At the r2SCAN level, the 193Ir Mössbauer effect in IrNa₆O₈ (#2) shows a quadrupole splitting (QS) at the Ir site of -2.18 mm/s, an Ir-site Vzz of -14.0 ×10²¹ V/m² and an iridium electric field gradient (EFG) asymmetry parameter of 0.22.

Experiment gives ILi (Fm-3m) a zone-centre TO phonon of 144 cm⁻¹ (NaCl structure). At the PBEsol level, NaCl-type ILi shows a transverse optical phonon frequency at the Γ point of 158 cm-1.

According to r²SCAN with HSE06 band edges, S incorporated on the N sublattice in β-NOTa (#14) (under the most favorable growth conditions for the defect) (remark: further charges may be stable) has a defect formation energy ΔHD,q (q = +1, EF = EV) of 0.63 eV.

At the r²SCAN+rVV10 level, AgCNO (#11) shows an average self-force constant of Ag of 101 N/m, an average self-force constant of C of 974 N/m, an average self-force constant of O of 479 N/m and an average self-force constant of N of 578 N/m.

According to r²SCAN+SOC, YZr2Co3 (P4/mmm) has an orbital moment per Y atom (M ∥ c) of -0.009 μ_B, an orbital moment per Zr atom (M ∥ c) of -0.013 μ_B, an Y orbital moment for magnetization along the a axis of -0.008 μ_B and a Zr orbital moment for magnetization along the a axis of -0.014 μ_B.

At the r2SCAN level, Remeika phase Ir₄Sn₁₃Sr₃ shows a magnitude of the Ir quadrupole coupling constant of 118 MHz and a highest NQR transition frequency for Ir of 59.1 MHz.

According to r2SCAN, the 197Au Mössbauer effect in AuFe₂Zr₅ (#140) has a quadrupole splitting (QS) at the Au site of 1.02 mm/s, an Au-site Vzz of 9.58 ×10²¹ V/m² and a gold electric field gradient (EFG) asymmetry parameter of 0.11.

At the r2SCAN level, Al₃GaN₄ (#215) (remark: signs depend on the cell's orientation) shows a second-harmonic generation coefficient d14 of 1.23 pm/V.